{"compound": "MgSnPAs", "space_group": "Cc", "method": "DFT-PBEsol", "harmonic mean of the directional hole effective masses [m_e]": 0.189, "Voigt–Reuss–Hill shear modulus [GPa]": 23.55, "isotropic Young's modulus in the Voigt–Reuss–Hill (VRH) scheme [GPa]": 61.87, "largest normal-mode wavenumber at the simulation cell's Brillouin-zone center [1/cm]": 348.4, "Hill-averaged Poisson ratio": 0.314, "longitudinal acoustic velocity (polycrystalline average) [km/s]": 4.685}
{"compound": "Ba3CaTe4", "space_group": "Cmmm", "method": "mBEEF", "harmonic mean of the directional hole effective masses [m_e]": 0.459}
{"compound": "Nb3VO10", "space_group": "Pm", "method": "r2SCAN+D3(BJ)", "harmonic mean of the directional hole effective masses [m_e]": 2.120, "largest normal-mode wavenumber at the simulation cell's Brillouin-zone center [1/cm]": 990.9}
{"compound": "CdHgZn5Te7", "space_group": "R3m", "method": "DFT-r2SCAN", "harmonic mean of the directional hole effective masses [m_e]": 0.265}
{"compound": "LiSrRhF6", "space_group": "P312", "method": "AM05", "remark": "doubtful", "harmonic mean of the directional hole effective masses [m_e]": 7.001}
{"compound": "NaLiTe", "space_group": "P-62m", "method": "DFT-r2SCAN", "harmonic mean of the directional hole effective masses [m_e]": 0.786}
{"compound": "CsRb2Au3P2", "space_group": "R-3m", "method": "SCAN", "harmonic mean of the directional hole effective masses [m_e]": 0.621}
{"compound": "CdSn2I6", "space_group": "C2/m", "method": "DFT (LDA)", "harmonic mean of the directional hole effective masses [m_e]": 0.706}
{"compound": "Li5AgSb2O8", "space_group": "P-4", "method": "DFT-PBEsol", "remark": "doubtful", "harmonic mean of the directional hole effective masses [m_e]": 5.039}
{"compound": "Sr3Sc2O5Te", "space_group": "P4/mmm", "method": "DFT-PBEsol", "remark": "doubtful", "harmonic mean of the directional hole effective masses [m_e]": 0.634}
{"compound": "Ba3BrCl5", "space_group": "Amm2", "method": "TASK", "harmonic mean of the directional hole effective masses [m_e]": 3.068}
{"compound": "Mg7HgO8", "space_group": "Pmmm", "method": "MVS", "remark": "doubtful", "harmonic mean of the directional hole effective masses [m_e]": 0.937}
{"compound": "ZrSi2C3", "space_group": "Imm2", "method": "DFT (LDA)", "harmonic mean of the directional hole effective masses [m_e]": 0.806}
{"compound": "CdMg3SeTe3", "space_group": "Amm2", "method": "DFT-PBEsol", "harmonic mean of the directional hole effective masses [m_e]": 0.386, "Voigt–Reuss–Hill shear modulus [GPa]": 12.68, "isotropic Young's modulus in the Voigt–Reuss–Hill (VRH) scheme [GPa]": 34.39, "Hill-averaged Poisson ratio": 0.356, "longitudinal acoustic velocity (polycrystalline average) [km/s]": 3.663}
{"compound": "Ga5AlN6", "space_group": "C222", "method": "DFT-PBEsol", "harmonic mean of the directional hole effective masses [m_e]": 0.417, "Voigt–Reuss–Hill shear modulus [GPa]": 107.4, "isotropic Young's modulus in the Voigt–Reuss–Hill (VRH) scheme [GPa]": 271.2, "Hill-averaged Poisson ratio": 0.263, "Vickers hardness (empirical model) [GPa]": 16.22}
{"compound": "Rh4S3OCl4", "space_group": "P3m1", "method": "DFT-PBEsol", "harmonic mean of the directional hole effective masses [m_e]": 1.613}
{"compound": "KPS2", "space_group": "P-3m1", "method": "DFT (LDA)", "harmonic mean of the directional hole effective masses [m_e]": 0.702, "Voigt–Reuss–Hill shear modulus [GPa]": 36.34, "isotropic Young's modulus in the Voigt–Reuss–Hill (VRH) scheme [GPa]": 90.12, "elastic stiffness constant C11 [GPa]": 109.3, "elastic stiffness constant C12 [GPa]": 29.79}
{"compound": "NaBaP", "space_group": "P-62m", "method": "DFT-r2SCAN", "harmonic mean of the directional hole effective masses [m_e]": 0.365}
{"compound": "Mg2AgAlSe4", "space_group": "I-42m", "method": "BEEF-vdW", "harmonic mean of the directional hole effective masses [m_e]": 1.668, "Voigt–Reuss–Hill shear modulus [GPa]": 16.77, "isotropic Young's modulus in the Voigt–Reuss–Hill (VRH) scheme [GPa]": 44.88, "elastic stiffness constant C11 [GPa]": 61.71, "elastic stiffness constant C12 [GPa]": 39.34}
{"compound": "PbRuTeO6", "space_group": "P312", "method": "HISS", "harmonic mean of the directional hole effective masses [m_e]": 2.186, "max. atomic spin moment ms [Bohr magnetons]": 1.377}
{"compound": "ScInAlN3", "space_group": "P3m1", "method": "DFT (LDA)", "remark": "doubtful", "harmonic mean of the directional hole effective masses [m_e]": 0.689}
{"compound": "CdZn3O4", "space_group": "P-4m2", "method": "HLE17", "harmonic mean of the directional hole effective masses [m_e]": 0.706}
{"compound": "MgLuNO", "space_group": "P4/mmm", "method": "TM", "harmonic mean of the directional hole effective masses [m_e]": 0.255}
{"compound": "LiK2BiF6", "space_group": "R-3", "method": "DFT-PBEsol", "remark": "doubtful", "harmonic mean of the directional hole effective masses [m_e]": 3.012}
{"compound": "K3TaTe4", "space_group": "I-43m", "method": "mBJ", "harmonic mean of the directional hole effective masses [m_e]": 0.892}
{"compound": "InScZnO4", "space_group": "R3m", "method": "DFT-PBEsol", "harmonic mean of the directional hole effective masses [m_e]": 1.907, "Voigt–Reuss–Hill shear modulus [GPa]": 53.30, "isotropic Young's modulus in the Voigt–Reuss–Hill (VRH) scheme [GPa]": 143.7, "elastic stiffness constant C11 [GPa]": 250.1, "elastic stiffness constant C12 [GPa]": 157.4}
{"compound": "In2Al4Se5S", "space_group": "Cm", "method": "rVV10", "harmonic mean of the directional hole effective masses [m_e]": 0.728, "Voigt–Reuss–Hill shear modulus [GPa]": 14.15, "isotropic Young's modulus in the Voigt–Reuss–Hill (VRH) scheme [GPa]": 36.14, "largest normal-mode wavenumber at the simulation cell's Brillouin-zone center [1/cm]": 424.9, "mixing energy relative to InAl2S3 and InAl2Se3 in the C2/m structure [meV per atom]": -3.646, "Hill-averaged Poisson ratio": 0.277}
{"compound": "CsAgSi2", "space_group": "P4_2/mmc", "method": "vdW-DF2", "harmonic mean of the directional hole effective masses [m_e]": 0.779, "largest normal-mode wavenumber at the simulation cell's Brillouin-zone center [1/cm]": 662.7}
{"compound": "MgCuP", "space_group": "F-43m", "method": "DFT-r2SCAN", "harmonic mean of the directional hole effective masses [m_e]": 0.277}
{"compound": "Li4CaP2", "space_group": "R-3m", "method": "DFT-r2SCAN", "harmonic mean of the directional hole effective masses [m_e]": 0.448}
{"compound": "NaAgGa2O4", "space_group": "R-3m", "system": "1 + 1 superlattice", "method": "DFT-HSE06", "remark": "doubtful", "harmonic mean of the directional hole effective masses [m_e]": 8.878}
{"compound": "CaPdTe", "space_group": "F-43m", "method": "LAK", "harmonic mean of the directional hole effective masses [m_e]": 0.144}